Calculated properties

When Ti at the Σ3 (112)[1-10] symmetric tilt grain boundary in fcc Ir (substituting for Ir 1.4 Å from the boundary plane, one solute atom per 0.72 nm²) is calculated with DFT-r2SCAN (remark: this method missed its lab check), the segregation energy ΔE$_{seg}$ from a bulk Ir substitutional site (negative if bound) is 0.23 eV.

We ran DFT-r2SCAN on Sn at the coincidence interface of Ir(111) with Ti-terminated TiN(111) (one solute atom per 1.02 nm², matched at 16:13 surface cells, rotated by 13.9°, TiN strained by 0.8% and 0.8%) (remark: not checked against measurements; an idealized interface, with no sites tried inside the TiN) and found that its minimum segregation energy over all sites, relative to a substitutional site in bulk Ir (negative if bound) is -0.38 eV.

When Sn at the Ir(111)/α-quartz SiO$_{2}$(0001) coincidence interface with O-terminated SiO$_{2}$ (substituting for Ir 0.2 Å from the interface plane, one solute atom per 0.83 nm², matched at 13:4 surface cells, rotated by 13.9°, SiO2 strained by -0.4% and -0.4%) is calculated with DFT-r2SCAN (remark: not checked against measurements; an idealized interface, with no sites tried inside the SiO2; the partner has distorted), the segregation energy ΔE$_{seg}$ from a bulk Ir substitutional site (negative if bound) is -1.81 eV.

When Co at the coincidence interface of Ir(111) with Al-terminated α-Al2O3(0001) (substituting on the most compressed Ir site, one solute atom per 0.77 nm², matched at 3:1 surface cells, rotated by 30°, Al2O3 strained by -1.1% and -1.1%) is calculated with DFT-r2SCAN (remark: not checked against measurements; an idealized interface, with no sites tried inside the Al2O3; the cell's two interfaces act on each other across the thin layer), the segregation energy ΔE$_{seg}$ from a bulk Ir substitutional site (negative if bound) is -0.42 eV.